Calculated properties

indium gallium oxide (amorphous, 3 In per 1 Ga), In atom (bonded to 6 O at 2.07 to 2.38 Å), defect-free, quenched sample 7 by LAK on r2SCAN geometries (remark: such values missed their lab check, which had only other elements; a learned potential made the glass) → ¹¹⁵In C_Q 206 MHz
indium zinc oxide (amorphous, 2 In per 1 Zn), In atom (bonded to 5 O; 3.97 Å from the defect) at interstitial H (charge +1; as a hydroxyl; nearest metals In at 2.5 Å, In at 2.6 Å, Zn at 2.7 Å, In at 2.8 Å and Zn at 2.9 Å) by DFT-r2SCAN (remark: such values missed their lab check, which had only other elements; a learned potential made the glass) → ¹¹⁵In C_Q 158 MHz, η (EFG) 0.63
indium zinc oxide (amorphous, 1 In per 2 Zn), In atom (bonded to 5 O; 3.31 Å from the defect) at interstitial H (charge -1; as a hydroxyl; nearest metals In at 2.5 Å, In at 2.6 Å, In at 2.8 Å, In at 2.9 Å and In at 3.3 Å) by LAK on r2SCAN geometries (remark: such values missed their lab check, which had only other elements; a learned potential made the glass; metals trap two of the electrons, and in HSE06 such forms are almost never as stable as charge +1; includes a lasting rearrangement of the glass) → ¹¹⁵In C_Q 298 MHz
amorphous In-Ga-Zn oxide (In:Ga:Zn = 2:1:1), In atom (bonded to 5 O; 3.07 Å from the defect) at an O vacancy holding one H (charge -1; as H on metal; the missing O was bonded to 1 In, 1 Ga and 1 Zn; nearest metals Ga at 1.5 Å, In at 1.8 Å, Zn at 2.1 Å, In at 3.6 Å and In at 3.6 Å) by LAK on r2SCAN geometries (remark: such values missed their lab check, which had only other elements; a learned potential made the glass; it may ionize in a larger cell; metals trap two of the electrons, and in HSE06 such forms are almost never as stable as charge +1; the sign means little, as η is near 1) → ¹¹⁵In C_Q -142 MHz
indium zinc oxide (amorphous, 5 In per 1 Zn), In atom (bonded to 6 O; 2.81 Å from the defect) at interstitial H (charge +1; as a hydroxyl; nearest metals Zn at 2.4 Å, In at 2.6 Å, Zn at 2.7 Å, In at 2.7 Å and In at 2.8 Å) by HSE06 on r2SCAN geometries (remark: such values missed their lab check, which had only other elements; a learned potential made the glass) → ¹¹⁵In C_Q -251 MHz
indium gallium oxide (amorphous, 1 In per 2 Ga), In atom (bonded to 6 O; 3.70 Å from the defect) at interstitial H (charge -1; as a hydroxyl; nearest metals Ga at 2.5 Å, Ga at 2.6 Å, In at 2.7 Å, In at 3.2 Å and Ga at 3.2 Å) by HSE06 on r2SCAN geometries (remark: such values missed their lab check, which had only other elements; a learned potential made the glass; metals trap two of the electrons, and in HSE06 such forms are almost never as stable as charge +1) → ¹¹⁵In C_Q -139 MHz
amorphous oxide with a metal composition of In:Ga:Zn = 5:1:3, In atom (bonded to 5 O; 3.99 Å from the defect) (the higher in coupling of 2 such) at an O vacancy holding two H (charge 0; as two H on metals; the missing O was bonded to 2 In and 2 Zn; nearest metals In at 2.1 Å, Zn at 2.3 Å, In at 2.4 Å, Zn at 2.6 Å and Zn at 3.7 Å) by LAK on r2SCAN geometries (remark: such values missed their lab check, which had only other elements; a learned potential made the glass; the sign means little, as η is near 1) → ¹¹⁵In C_Q 220 MHz
amorphous oxide with a metal composition of In:Ga:Zn = 1:4:1, In atom (bonded to 6 O; 3.72 Å from the defect) at an O vacancy holding one H (charge -1; as H on metal; the missing O was bonded to 1 In, 2 Ga and 1 Zn; nearest metals Zn at 2.1 Å, In at 2.2 Å, Ga at 2.2 Å, Ga at 2.8 Å and Zn at 3.1 Å) by HSE06 on r2SCAN geometries (remark: such values missed their lab check, which had only other elements; a learned potential made the glass; it may ionize in a larger cell; metals trap two of the electrons, and in HSE06 such forms are almost never as stable as charge +1) → ¹¹⁵In C_Q -46 MHz